crystal  space group  theory  result
orthorhombic CuGeO3  -  r2SCAN meta-GGA  hole eff. mass (b direction) 2.3 mₑ; hole mass parallel to the c-axis 6.2 mₑ; hole effective mass along the a axis 17 mₑ
Ba2 Ir4 O18 Ti3  P2_1/c  r2SCAN meta-GGA  hole mass parallel to the c-axis 1.8 mₑ; hole eff. mass (b direction) 13 mₑ; m_h* normal to the bc plane 34 mₑ
C13H14FNO7S  P2_1  r2SCAN+rVV10  hole effective mass m_h* at 2° from the (100) normal 26 mₑ
Cl9 Cs2 Rb1 Sb2  P-3m1  r2SCAN+rVV10  m_h* (ab plane) 1.7 mₑ; hole mass parallel to the c-axis 0.53 mₑ
Na3 P4  R-3c  r2SCAN meta-GGA  m_h* (ab plane) 1.7 mₑ; hole mass parallel to the c-axis 2.8 mₑ
Al1 Cs1 Cu1 F6  Pnma  r2SCAN meta-GGA  hole mass parallel to the c-axis 6.4 mₑ; hole eff. mass (b direction) 13 mₑ
Cr1 N1  P6_3/mmc  r2SCAN meta-GGA  m_h* (ab plane) 2.6 mₑ; hole mass parallel to the c-axis 2.9 mₑ
Br2 I1 La2 N1  C2/m  r2SCAN+rVV10  hole eff. mass (b direction) 0.84 mₑ
KLiPbCl6  P312  r2SCAN+rVV10  m_h* (ab plane) 8.1 mₑ; hole mass parallel to the c-axis 10 mₑ
H3 O19 S1 V3 Zn7  P6_3mc  r2SCAN meta-GGA  m_h* (ab plane) 1.4 mₑ; hole mass parallel to the c-axis 3.6 mₑ
Ga2 Ge1 Mg1 O6  C2/c  r2SCAN meta-GGA  hole effective mass at 23° from the normal to the ab plane 5.1 mₑ; effective mass of holes in the [10−1] direction 8.0 mₑ
Rb3Sc2PuSe6  C2/m  r2SCAN+rVV10  hole eff. mass (b direction) 7.0 mₑ; hole effective mass along the a axis 14 mₑ